First-principles data

Compound	Symmetry	System	Functional	Density of states within about 0.4 eV of the Fermi level [states/eV per atom]
SrLaCu2As2	P-3m1	neutral Sr-on-La antisite, 24-atom cell	optPBE-vdW	0.355